HISS predicts that SrCrSi₄O₁₀ (space group P4/ncc) has a C44 of 22.32 GPa, a largest local magnetic moment (spin contribution) of 3.266 μ_B, a Poisson's ratio (Voigt–Reuss–Hill average) of 0.325, a longitudinal sound velocity v_l (polycrystalline) of 6.916 km/s, a polycrystalline shear wave velocity of 3.519 km/s and a Debye temperature Θ_D from the average sound velocity of 492.6 K.
PET-OMAD-S (machine-learned potential) predicts that Cu₃AgGa₅ (space group I4̄m2) has a C44 of 24.90 GPa, a Poisson's ratio (Voigt–Reuss–Hill average) of 0.385, a longitudinal sound velocity v_l (polycrystalline) of 3.948 km/s, a polycrystalline shear wave velocity of 1.708 km/s and a Debye temperature Θ_D from the average sound velocity of 227.9 K.
SevenNet-l3i5 (machine-learned potential) predicts that ZrNi₂Si (space group P6₃/mmc) has a C44 of 52.76 GPa, a Poisson's ratio (Voigt–Reuss–Hill average) of 0.361, a longitudinal sound velocity v_l (polycrystalline) of 5.854 km/s, a polycrystalline shear wave velocity of 2.731 km/s and a Debye temperature Θ_D from the average sound velocity of 379.8 K.
PET-OMat-S (machine-learned potential) predicts that Li₃NbO₄ (space group I4̄2m) (lattice parameters set to Li₃VO₄ values) has a C44 of 47.98 GPa, a Poisson's ratio (Voigt–Reuss–Hill average) of 0.326, a longitudinal sound velocity v_l (polycrystalline) of 6.122 km/s, a polycrystalline shear wave velocity of 3.112 km/s and a Debye temperature Θ_D from the average sound velocity of 467.4 K.